DFT results

α-cristobalite SiO₂(101) surface with a single-silanol density of 4.9 nm⁻², reaction O-Mn(EtCp)* + H2S → O-Mn(SH)* + EtCpH (co-reactant's ligand exchange; following O-H* + Mn(EtCp)2 → O-Mn(EtCp)* + EtCpH; the grafted Mn is bonded to one O and one OH of the surface), 1.63 nm² supercell by ωB97M-V//r2SCAN+rVV10 (remark: r2SCAN+rVV10 missed its lab check on barriers) => surface reaction barrier from the adsorbed reactant, E_act 0.73 eV, saddle-point energy relative to the separated reactants 0.25 eV, ΔE‡_rev (adsorbed products) 0.87 eV, max(Ej − Ei) over all states i and later states j of the reaction path, including the desorbed state 0.89 eV
pristine amorphous Al₂O₃, etch step *OH + *OH → *O + H2O(g) (H2O forming from OH and a neighbouring OH; once the site has reacted with 2 HCl), O centre, initial bonds to H/Al/Al/Al of 0.97/1.85/1.88/2.40 Å, 0.97 Å bond ruptured, surface supercell of 1.11 nm² by rev-vdW-DF2//r2SCAN+rVV10 (remark: not checked against measurements; one patch of a glass that a learned potential made; the initial surface may have a lower form) => E_act 1.41 eV, ΔE‡_rev (adsorbed products → TS) 0.22 eV
clean MgO(100), ligand transfer O* + SOBr2 → O-SOBr* + Br*, which hands Br to a top Mg atom (originally bonded to 5 O), 1.41 nm² supercell by RPBE//r2SCAN+rVV10 (remark: not checked against measurements; the ligand ends on another atom) => forward activation barrier starting from the adsorbed reactant 0.48 eV, transition-state energy vs. reactants at infinite separation 0.26 eV, reverse barrier (from the adsorbed state) 0.85 eV
hydroxylated wurtzite-structure ZnO(101̄0) slab with 3.0 on-top OH, 3.0 bridging OH and 3.0 H₂O per nm², reaction O-H* + AlMe3 → O-AlMe2* + CH4 (first ligand exchange), 1.34 nm² supercell by ωB97M-V//r2SCAN+rVV10 (remark: r2SCAN+rVV10 missed its lab check on barriers) => surface reaction barrier from the adsorbed reactant, E_act 0.68 eV, saddle-point energy relative to the separated reactants -0.90 eV, ΔE‡_rev (adsorbed products) 2.44 eV
Ge(100)-(2×1), with one H on each dimer atom, reaction Ge-H* + Si2Cl6 → Ge-Cl* + SiH(SiCl3)Cl2 (ligand's swap with surface hydrogen; SiCl3 = trichlorosilyl), 1.28 nm² cell by r2SCAN+rVV10 (remark: not checked against measurements) => surface reaction barrier from the adsorbed reactant, E_act 1.35 eV, saddle-point energy relative to the separated reactants 0.85 eV, ΔE‡_rev (adsorbed products) 1.17 eV, max(Ej − Ei) over all states i and later states j of the reaction path, including the desorbed state 1.35 eV
LiF(100) slab, ligand transfer F* + Al(C2H5)3 → C2H5* + AlF(C2H5)2, which hands C2H5 to a top Li atom (originally bonded to 5 F), 1.18 nm² supercell by rev-vdW-DF2//r2SCAN+rVV10 (remark: r2SCAN+rVV10 missed its lab check on barriers; a higher saddle may lie on the way; a lower path may exist; the saddle covers only part of the step) => forward activation barrier starting from the adsorbed reactant 2.23 eV, transition-state energy vs. reactants at infinite separation 1.26 eV, Ea,reverse relative to an intermediate 1.35 eV, largest cumulative energy rise from any state to a later one on the reaction and desorption pathway 2.59 eV
HfF₄(1̄11) slab, ligand transfer F* + SiCl2(CH3)2 → Cl* + SiFCl(CH3)2, which hands Cl to a top Hf atom (originally bonded to 6 F), 1.78 nm² supercell by rev-vdW-DF2//r2SCAN+rVV10 (remark: r2SCAN+rVV10 missed its lab check on barriers) => forward activation barrier starting from the adsorbed reactant 0.51 eV, transition-state energy vs. reactants at infinite separation 0.12 eV, barrier for the reverse step, starting from the adsorbed products 0.38 eV
dimerized Si(100)-(2×1) with one terminal Si-H bond per dimer atom, etch step (*Si)2(*SiH)Si• + Cl2(g) → (*Si)2(*SiH)SiCl + Cl(g) (the dangling bond taking Cl from Cl2), cell area 1.18 nm² by HSE06-D3(BJ)//r2SCAN+rVV10 (remark: this method missed its lab check on barriers; its electronic state is in doubt; semilocal DFT tends to lower or remove radicals' barriers) => E(TS) − E(adsorbed reactants) 0.23 eV
bare TiN(100), reaction SiH3* → SiH2* + H* (further dissociation; following SiH3(NiPr2) → SiH3* + NiPr2*; the grafted Si is bonded to no atom of the surface), 1.16 nm² cell by r2SCAN+rVV10 (remark: not checked against measurements) => ΔE‡ 0.94 eV, reverse activation barrier Ea(rev) 0.51 eV
pristine GaAs(001) c(4×4)β, reaction SbH3(g) → SbH2* + H* (dissociative adsorption) at the two atoms of one dimer (bare As and bare As), at the center dimer of a dimer block, 1.28 nm² supercell by HSE06-D3(BJ)//r2SCAN+rVV10 (remark: r2SCAN+rVV10 missed its lab check on barriers) => surface reaction barrier from the adsorbed reactant, E_act 1.45 eV, saddle-point energy relative to the separated reactants 0.92 eV, overall energy barrier (largest rise from any state to a later one) 1.45 eV
(110) surface of ZnF₂ with one extra ZnF₂ unit, ligand transfer F* + HCl → Cl* + HF, which hands Cl to the added Zn atom (originally bonded to 5 F), 1.65 nm² supercell by RPBE//r2SCAN+rVV10 (remark: r2SCAN+rVV10 missed its lab check on barriers) => forward activation barrier starting from the adsorbed reactant 0.02 eV, transition-state energy vs. reactants at infinite separation -0.30 eV, barrier for the reverse step, starting from the adsorbed products 0.44 eV
bare A face of InP(111) reconstructed with 2×2 periodicity, reaction GaCl3(g) → GaCl2* + Cl* (dissociative adsorption; GaCl2 goes to the P atom and Cl to the In atom) at two bonded surface atoms (bare In and bare P), 1.80 nm² supercell by RPBE//r2SCAN+rVV10 (remark: r2SCAN+rVV10 missed its lab check on barriers) => surface reaction barrier from the adsorbed reactant, E_act 0.20 eV, saddle-point energy relative to the separated reactants -0.80 eV